First-principles data

substrate-free Hf0.5Zr0.5O2 film with a thickness of 6 cation layers, cut parallel to the (001) plane of the polar Pca21 crystal, polar axis c, Hf and Zr in alternate planes, 1×2 cell, with 2 × (OH⁻ added on the positive face and H⁺ added on the negative face), doped with 2 Dy for Hf and 1 O vacancy per 53 Å² cell, dopants in the outermost cation layer at the polarization's negative face by r2SCAN+rVV10 (remark: not checked against measurements; includes a lasting rearrangement of the host) → site-averaged dysprosium effective coordination number 5.4, average Dy–ligand distance in the first coordination shell 2.243 Å, mean QTAIM charge of Dy 2.10 e, minimum Dy–Dy separation 3.45 Å, minimum distance r_min from Dy to the O vacancy site 4.26 Å, average change in bond vectors far from the dopants 0.01 Å